Simulation summary

Crystal; Space group; observed; Functional; Remark; ΔEf [eV atom⁻¹]
Al1 Cu2 Pt1; R3m; -; r²SCAN; -; -0.45
rubidium hydrogen sulfate; P2₁/c; formation enthalpy -1145.2 kJ/mol, or -1.6956 eV/atom (298 K); GGA-PBEsol; -; -1.67
Cu1 H2 Na1 S2; C2; -; r²SCAN; -; -0.44
Co1 F5 Sr1; C2/c; -; PBE+U; -; -3.12
Ca1 Fe2 O6 Zr1; R32; -; BLYP; doubtful: it includes the strain energy of another functional's geometry; -2.29
Al1 Cu6 F12 Ga1; R3̄m; -; PET-MAD-S 1.6 (machine-learned potential); -; -1.89
Ag1 B1 Si1; P6₃/mmc; -; BLYP; doubtful: it relaxed to a cell whose proportions differ from the given one's by over 8%; 0.40
C1 N1 Zr2; C2/c; -; GGA-PBEsol; -; -1.63
As2 B3 Ga1 N2; Pmm2; -; r²SCAN; doubtful: it includes the strain energy of another functional's geometry; 0.09
C1 N1 Ta1 W1; P31m; -; r²SCAN; doubtful: it includes the strain energy of another functional's geometry; -0.69
Hf3 N2 Zr1; Amm2; -; TPSS; -; -1.32
zinc pyroarsenate; C2/m; -; GGA-PBE; -; -1.23
NaCl-type cesium hydride; -; formation enthalpy -50 kJ/mol, or -0.259 eV/atom (cubic); PBE+D3(BJ); -; -0.23
Ba2 Cl2 P1 Rb1; P6̄m2; -; PET-OMat-S (machine-learned potential); -; -1.77
HfZr2Ta3N6; Pmm2; -; MACE-MPA-0 (machine-learned potential); -; -1.35
Hf3 N6 Ti2 W1; C2/m; -; optB88-vdW; -; -1.77